DFT results

| crystal | symmetry | theory | lowest antisite pair formation energy [eV] |
|---|---|---|---|
| KRhHg3 | No. 221 | r2SCAN meta-GGA | 1.81 |